An O atom (bonded to 3 In and 1 Zn; 2.79 Å from the defect) at an O vacancy holding one H (charge +1; as H on metal; the missing O was bonded to 3 In; nearest metals In at 1.9 Å, In at 2.3 Å, In at 2.6 Å, Zn at 3.3 Å and Zn at 3.3 Å) in amorphous indium zinc oxide with an atomic In:Zn ratio of 1:1 was studied in LAK on r2SCAN geometries (remark: such values missed their lab check; a learned potential made the glass; includes a lasting rearrangement of the glass), where its C_Q(¹⁷O) equals -1.71 MHz.

An O atom (bonded to 4 In and 1 Zn; to 3 In and 1 Zn without the defect; 2.93 Å from the defect) at interstitial H (charge -1; as H on metal; nearest metals In at 1.8 Å, In at 1.9 Å, In at 3.0 Å, In at 3.4 Å and Zn at 3.7 Å) in amorphous indium zinc oxide with an atomic In:Zn ratio of 2:1 was studied in HSE06 on r2SCAN geometries (remark: such values missed their lab check; a learned potential made the glass; usually not the lowest form at this charge; includes a lasting rearrangement of the glass), where its C_Q(¹⁷O) equals 2.82 MHz.

An O atom (bonded to 4 Zn; 3.40 Å from the defect) at an O vacancy holding one H (charge -1; as H on metal; the missing O was bonded to 4 Zn; nearest metals Zn at 1.6 Å, Zn at 1.7 Å, Zn at 1.7 Å, Zn at 2.2 Å and Zn at 3.5 Å) in amorphous gallium zinc oxide with an atomic Ga:Zn ratio of 1:5 was studied in HSE06 on r2SCAN geometries (remark: such values missed their lab check; a learned potential made the glass; metals trap two of the electrons, and in HSE06 such forms are almost never as stable as charge +1), where its C_Q(¹⁷O) equals 4.90 MHz.

An O atom (bonded to 1 Ga and 3 Zn; 3.91 Å from the defect) at an O vacancy (charge 0; the missing O was bonded to 3 Ga and 1 Zn; nearest metals Ga at 1.6 Å, Ga at 1.7 Å, Ga at 2.1 Å, Zn at 2.4 Å and Ga at 3.1 Å) in amorphous gallium zinc oxide with an atomic Ga:Zn ratio of 1:2 was studied in HSE06 on r2SCAN geometries (remark: such values missed their lab check; a learned potential made the glass), where its C_Q(¹⁷O) equals 2.61 MHz.

An O atom (bonded to 1 In and 3 Zn; 3.07 Å from the defect) at an O vacancy holding one H (charge +1; as H on metal; the missing O was bonded to 1 In and 3 Zn; nearest metals Zn at 2.0 Å, Zn at 2.2 Å, In at 2.6 Å, Zn at 2.7 Å and Zn at 3.2 Å) in amorphous indium zinc oxide with an atomic In:Zn ratio of 1:5 was studied in HSE06 on r2SCAN geometries (remark: such values missed their lab check; a learned potential made the glass), where its C_Q(¹⁷O) equals 2.40 MHz.

An O atom (bonded to 2 In and 1 Ga; 2.52 Å from the defect) at an O vacancy holding two H (charge +2; as one H on metal and a hydroxyl; the missing O was bonded to 3 In and 1 Ga; nearest metals In at 2.0 Å, In at 2.2 Å, Ga at 2.4 Å, In at 2.8 Å and In at 3.8 Å) in amorphous indium gallium oxide with an atomic In:Ga ratio of 1:1 was studied in HSE06 on r2SCAN geometries (remark: such values missed their lab check; a learned potential made the glass), where its C_Q(¹⁷O) equals 3.73 MHz.

An O atom (bonded to 3 Ga and 1 Zn at 1.88 to 2.28 Å) in amorphous gallium zinc oxide with an atomic Ga:Zn ratio of 5:1 (defect-free, quenched sample 5) was studied in r2SCAN meta-GGA (remark: such values missed their lab check; a learned potential made the glass; the sign means little, as η is near 1), where its C_Q(¹⁷O) equals 3.17 MHz and its electric field gradient asymmetry parameter equals 0.93.

An O atom (bonded to 1 In and 2 Ga; 2.98 Å from the defect) at an O vacancy holding one H (charge +1; as H on metal; the missing O was bonded to 4 Ga; nearest metals Ga at 1.9 Å, Ga at 2.1 Å, Ga at 2.5 Å, Ga at 2.7 Å and Ga at 3.0 Å) in amorphous indium gallium oxide with an atomic In:Ga ratio of 1:5 was studied in LAK on r2SCAN geometries (remark: such values missed their lab check; a learned potential made the glass; the structure isn't a minimum in HSE06; includes a lasting rearrangement of the glass), where its C_Q(¹⁷O) equals 6.38 MHz.

An O atom (bonded to 2 In, 1 Ga and 1 Zn at 1.89 to 2.27 Å) in a-In–Ga–Zn–O with cation ratio In:Ga:Zn = 1:2:1 (defect-free, quenched sample 6) was studied in HSE06 on r2SCAN geometries (remark: such values missed their lab check; a learned potential made the glass), where its C_Q(¹⁷O) equals 1.62 MHz.

An O atom (bonded to 2 Ga and 1 Zn at 1.79 to 1.98 Å) in amorphous Ga-Zn oxide (Ga:Zn = 2:1) (defect-free, quenched sample 7) was studied in HSE06 on r2SCAN geometries (remark: such values missed their lab check; a learned potential made the glass), where its C_Q(¹⁷O) equals 5.95 MHz.

Within r2SCAN meta-GGA, an O atom (bonded to 2 Ga and 1 Zn; 2.94 Å from the defect) at interstitial H (charge +1; as a hydroxyl; nearest metals Ga at 2.4 Å, Ga at 2.6 Å, Ga at 2.8 Å, In at 3.1 Å and Zn at 3.1 Å) in amorphous In-Ga-Zn oxide (In:Ga:Zn = 2:1:1) (remark: such values missed their lab check; a learned potential made the glass; the sign means little, as η is near 1) is found to have a C_Q(¹⁷O) of 4.53 MHz and an electric field gradient asymmetry parameter of 0.97.

An O atom (bonded to 2 In and 2 Ga; 3.25 Å from the defect) at interstitial H (charge +1; as a hydroxyl; nearest metals Ga at 2.3 Å, Zn at 2.5 Å, Ga at 2.7 Å, In at 2.7 Å and Ga at 3.0 Å) in amorphous In-Ga-Zn oxide (In:Ga:Zn = 3:2:1) was studied in HSE06 on r2SCAN geometries (remark: such values missed their lab check; a learned potential made the glass), where its C_Q(¹⁷O) equals 2.86 MHz.

An O atom (bonded to 2 In and 2 Zn at 2.09 to 2.26 Å) in a-In–Ga–Zn–O with cation ratio In:Ga:Zn = 5:1:6 (defect-free, quenched sample 5) was studied in HSE06 on r2SCAN geometries (remark: such values missed their lab check; a learned potential made the glass), where its C_Q(¹⁷O) equals 4.75 MHz.

An O atom (neighbours Ga at 1.83 Å (which has 5 O), Ga at 1.89 Å (4 O), Ga at 1.94 Å (5 O); 3.16 Å from the defect) at an O vacancy holding one H (charge +1; as H on metal; the missing O was bonded to 3 Ga; nearest metals Ga at 1.7 Å, Ga at 2.1 Å, Ga at 2.3 Å, Ga at 3.3 Å and Ga at 3.3 Å) in amorphous Ga2O3 (a-Ga2O3) was studied in HSE06 on r2SCAN geometries (remark: such values missed their lab check; a learned potential made the glass), where its C_Q(¹⁷O) equals 5.89 MHz and its electric field gradient asymmetry parameter equals 0.27.

An O atom (bonded to 2 Ga and 2 Zn; to 2 Ga and 1 Zn without the defect; 2.78 Å from the defect) at interstitial H (charge -1; as H on metal; nearest metals Zn at 1.7 Å, Zn at 1.8 Å, Ga at 3.0 Å, Ga at 3.1 Å and Ga at 3.1 Å) in amorphous Ga-Zn oxide (Ga:Zn = 1:1) was studied in LAK on r2SCAN geometries (remark: such values missed their lab check; a learned potential made the glass; usually not the lowest form at this charge), where its C_Q(¹⁷O) equals 4.07 MHz.

An O atom (bonded to 2 In and 1 Zn; to 3 In and 1 Zn without the defect; 3.06 Å from the defect) at interstitial H (charge -1; as a hydroxyl; nearest metals In at 2.5 Å, In at 2.6 Å, In at 2.6 Å, Ga at 2.7 Å and Zn at 3.0 Å) in a-In–Ga–Zn–O with cation ratio In:Ga:Zn = 5:1:3 was studied in HSE06 on r2SCAN geometries (remark: such values missed their lab check; a learned potential made the glass; it may ionize in a larger cell; metals trap two of the electrons, and in HSE06 such forms are almost never as stable as charge +1; the sign means little, as η is near 1), where its C_Q(¹⁷O) equals 2.63 MHz.